Simulation summary

Crystal	Space group	System	Theory	Remark	Result
Fe on Mo's site in free-standing monolayer 2H-MoTe2	-	-	HSE06 hybrid DFT	-	stable charge state, max. 1 e; smallest stable q (signed) -1 e
the reaction Co(iPr-amd)* → Co(CH3CH(CH2)NC(CH3)NCH(CH3)CH3)* + H* on Co(0001)	-	iPr-amd: N,N'-diisopropylacetamidinate	r2SCAN+rVV10//rev-vdW-DF2	the same calculation in rev-vdW-DF2 missed its lab check; its magnetic state may differ from rev-vdW-DF2's	energy barrier for the surface reaction from the adsorbed initial state 1.03 eV
graphite(0001) slab	-	one impact of a neutral 14 eV Ar atom, angle to normal: 45°, impact parameters: 2.00 Å and 1.01 Å (two top-layer C atoms), slab temperature: 0 K, depth origin: topmost host atom, positive downward	r2SCAN molecular dynamics	one trajectory, not a mean	slab kinetic energy at 1.3 fs 0.00 eV; slab kinetic energy at 9.2 fs 0.00 eV; slab kinetic energy at 17.2 fs 0.02 eV; slab kinetic energy at 25.3 fs 0.11 eV; slab kinetic energy at 34.4 fs 0.87 eV; slab kinetic energy at 38.6 fs 1.86 eV
aqueous cleavage of the Ge-S bond of Ge(OH)3-SGeH3 (a cluster model of sulfur-passivated germanium) by HCl	-	associative reaction path, 1 M etchant as a preformed complex, 3 added explicit waters	r2SCAN-D4/SMD//B3LYP-D4	this method missed its lab check; in ωB97M-V/SMD it lies below a neighboring minimum, so is no barrier from that side	Gibbs energy of the Ge–S cleavage transition state (TS2) at 25 °C measured from the reactants at infinite separation 72.2 kJ/mol
thermal ALD of Al₃Sc on Al/Sc-terminated Al₃Sc(111) using ScCl₃, AlI₃ and H₂ in sequence	-	doses: 10 Pa for 2 s then 100 Pa for 10 s then 100 Pa for 10 s, with 5 s purges	a mean-field microkinetic model on r2SCAN+rVV10//rev-vdW-DF2 (worse than guessing on published processes)	this model missed its lab check; no growth of Al3Sc; that may be false, as this functional puts deposition too far uphill; the outcome rests on a by-product's vapour pressure, which is very unsure	net Al deposition per ALD cycle at 300 °C 0.00 atoms/nm²; net Sc deposition per ALD cycle at 300 °C 0.00 atoms/nm²
gas-phase dissociation Cu(nacnac)(PH3) → Cu(nacnac) + PH3	-	nacnac: N,N'-dimethyl-2,4-pentanediiminato	ωB97M-V//ωB97X-D3(BJ)	not checked against measurements	bond cleavage energy at 0 K 1.03 eV
β-Si₃N₄(0001) with 6.0 OH/nm² and 6.0 NH/nm²	-	reaction OH* + EtOH → OEt* + H2O (EtOH = ethanol), cell footprint 1.50 nm²	r2SCAN+rVV10	the slab has a lower form	Si–O bond length of the newly formed bond in the product 1.64 angstrom
β-ZrF4(100) with one added ZrF4 unit	-	reaction Zr* + 4 F* + 2 HCl(g) → ZrF2Cl2(g) + 2 HF(g) at the added Zr atom (originally bonded to 6 F), 1.54 nm² cell	r2SCAN+rVV10	this method missed its lab check on which materials etch	overall reaction energy, normalised to the number of atoms removed 2.43 eV
H interstitial near the amorphous HfO₂/amorphous InGa₃Zn₂O₈ interface	-	1.9 Å inside a-InGa₃Zn₂O₈ from interface 2, coordinated by 1 O (q = +1) or 1 In (q = -1)	r2SCAN meta-GGA	one site in one model; one charge is only metastable; includes a wider rearrangement of the stack; the same calculation in HSE06 missed its lab check	trap energy E_T − E_V for the +1/-1 transition, with respect to the a-InGa₃Zn₂O₈ valence band 2.79 eV
CCN* → CN* + C* on the Al-terminated θ-CuAl₂ (001) surface	-	-	optB88-vdW//rev-vdW-DF2	not checked against measurements; the surface itself rearranges	energy of reaction with all species adsorbed separately 0.85 eV
H interstitial near the amorphous ZrO₂/amorphous Al₂O₃ interface	-	2.8 Å from interface 1 in a-ZrO₂, bonded to 1 O for q = +1 and to 2 Zr for q = -1, E_F at the VBM of a-ZrO₂, relative to H₂ molecules	HSE06 hybrid DFT	one site in one model; the H stays a proton, with its electrons on the stack's own atoms; not checked against measurements	formation energy of the defect with charge q = 0 1.19 eV
bare Ru(0001)	-	reaction Ru(tmm)(CO)3 → Ru(tmm)(CO)2* + CO* (Ru(tmm)(CO)3 = tricarbonyl(trimethylenemethane)ruthenium) at a full inhibitor layer of ethanol (bound by EtOH → C2H5O* + ½ H2; 5.7 per nm²), less one molecule per cell,, 1.57 nm² cell	r2SCAN+rVV10	not checked against measurements; the inhibitors move aside, over an unknown barrier	final-state energy with products adsorbed, relative to reactants at infinite separation -1.95 eV
gas-phase dissociation SiMe3(CF3) → SiMe3 + CF3	-	-	r2SCAN-D4//ωB97X-D3(BJ)	not checked against measurements	bond cleavage energy at 0 K 3.70 eV
Cu	No. 225	interstitial N paired with F substituting for Cu, supercell: 108 sites, separation: 2.62 Å, shared host neighbors: none, Cu neighbors of N: 5	r2SCAN meta-GGA	not checked against measurements	pair binding energy (positive when binding is favorable) 0.337 eV
a-InGaZnO₄ (cooling rate 3 K/ps)	-	Zn atom (bonded to 4 O; 3.21 Å from the defect) at interstitial H (charge -1; as H on metal; nearest metals Zn at 1.7 Å, In at 2.0 Å, Ga at 2.4 Å, Zn at 3.0 Å and Ga at 3.1 Å)	LAK on r2SCAN geometries	such values missed their lab check; a learned potential made the glass; usually not the lowest form at this charge	zinc-67 quadrupolar coupling C_Q 12.6 MHz
the gas-phase dissociation GeCl3(OEt) → GeCl2(OEt) + Cl	-	-	r2SCAN-D4//ωB97X-D3(BJ)	not checked against measurements	bond cleavage energy at 0 K 3.78 eV
B(OEt)3 adsorbed on α-cristobalite SiO2(101) with 4.9 single silanols per nm²	-	molecular adsorbate, areal density 0.61 nm⁻²	ωB97M-V//r2SCAN+rVV10	the same calculation in r2SCAN+rVV10 missed its lab check	E_ad (negative values indicate attraction to the surface) -1.03 eV
gas-phase dissociative electron attachment e⁻ + Mo(O)EtCl → Mo(O)Et⁻ + Cl	-	-	ωB97M-V//ωB97X-D3(BJ)	not checked against measurements; a ground state's spin is unsure	0 K thermochemical threshold energy 3.67 eV
wurtzite GaN	-	F interstitial (Fᵢ), charge 0, spin 1/2, about Cs symmetry, nucleus: Ga with 1 F at 1.87 Å and 3 N at 1.90 to 1.92 Å, 3.03 Å from the atom with the most spin	DD-PBE0 on HSE06 geometries	this charge is never the stable one; the isotropic part lacks core polarization	isotropic hyperfine parameter a(⁶⁹Ga) -4.67 MHz; ⁶⁹Ga anisotropic hyperfine parameter b (A∥ = a + 2b) 0.25 MHz
the reaction Al(CH3)ClF* → AlClF* + CH3* on Al-terminated RuAl(100)	-	-	rev-vdW-DF2	this method missed its lab check; no saddle, as the path falls straight to the products	energy barrier of the proposed pathway from the adsorbed reactant 1.11 eV; maximum energy along the proposed reaction path, relative to the gas-phase reactant -1.21 eV
gas-phase dissociative electron attachment e⁻ + SeCl(OiPr) → Se(OiPr) + Cl⁻	-	-	CCSD(T)//ωB97X-D3(BJ)	not checked against measurements	0 K thermochemical threshold energy -0.91 eV
gaseous Ag(OH)	-	name: hydroxosilver	ωB97M-V without VV10//ωB97X-D3(BJ)	not checked against measurements	mean static electronic polarizability volume α′ 4.82 Å3
gas-phase reaction Al(N(CH3)2)2(dmap) → Al(CH3N(CH3)CH2CH(CH2)O)(N(CH3)2) + HN(CH3)2	-	dmap: 1-dimethylamino-2-propoxide	ωB97M(2)//PBE0-D3(BJ)	the same calculation in ωB97M-V missed its lab check on main-group barriers	transition-state enthalpy relative to reactants at 298 K, one step 215.7 kJ/mol
gas-phase dissociative ionization e⁻ + aniline → Ph + NH2⁺ + 2 e⁻	-	-	CCSD(T)//ωB97X-D3(BJ)	-	0 K thermochemical threshold energy 15.52 eV